monoclinic Ge2SnTe4(110) surface in C2/m, 7.7 Å thick layer by r2SCAN+SOC (remark: doubtful: it includes the strain energy of another functional's geometry) -> specific surface energy 0.21 J m⁻²
hexagonal Ga3IrMg3Ge2(10-10) surface in P-62m, 5.9 Å thick layer by r²SCAN -> specific surface energy 0.88 J m⁻²
rhombohedral Ni3Pt(10-10) surface in R-3m, 4.5 Å thick layer by LDA -> density of electronic states g(E) within roughly 0.2 eV on either side of the Fermi level 2.063 states/eV per atom, spin polarization P close to the Fermi level -73.57 %, maximum site-projected spin moment 0.829 μ_B
trigonal Mo5Ta in P-3m1 by PBEsol -> density of electronic states g(E) within roughly 0.2 eV on either side of the Fermi level 0.532 states/eV per atom, Voigt–Reuss–Hill shear modulus 117.6 GPa, Young's modulus (Voigt–Reuss–Hill average) 307.8 GPa, stiffness matrix element C11 415.6 GPa, stiffness matrix element C12 186.3 GPa, stiffness matrix element C13 201.7 GPa
hexagonal lithium manganese borate, Zn_Li center, site fraction 1/6 by PBEsol (remark: not the ground state; doubtful: the moment doesn't fit the electron count, so bands are partly filled on this k-mesh) -> total spin moment ms of the cell 29.5 μ_B, maximum site-projected spin moment 4.154 μ_B
monoclinic Al4Ga3BN8 in Cm, B_i⁰ center, calculated in a cell of 48 atoms by DSH -> theoretical HOMO-LUMO energy gap ΔEHL 1.976 eV, total spin moment ms of the cell 1 μ_B, maximum site-projected spin moment 0.191 μ_B
triclinic Pb2CaO5 in P-1 by PBEsol -> volume per atom 14.7 Å3/atom
monoclinic V3SrO8(100) surface in C2/m, 8.6 Å thick layer by SOGGA -> ionization potential 5.08 eV